{"formula": "gaseous MoCl4(PMe3)⁺", "case": "doublet, cation of: tetrachloro(trimethylphosphine)molybdenum", "xc": "ωB97X-D3(BJ)", "largest Cl-Mo-P angle [degrees]": 143}
{"formula": "gaseous MoCl4(PMe3)2", "case": "name: tetrachlorobis(trimethylphosphine)molybdenum", "xc": "ωB97X-D3(BJ)", "largest Cl-Mo-P angle [degrees]": 93, "P-Mo-P angle [degrees]": 175}
{"formula": "gaseous MoCl2(PMe3)2⁻", "case": "doublet, anion of: dichlorobis(trimethylphosphine)molybdenum", "xc": "ωB97X-D3(BJ)", "remark": "a ground state's spin is unsure", "largest Cl-Mo-P angle [degrees]": 122, "P-Mo-P angle [degrees]": 88}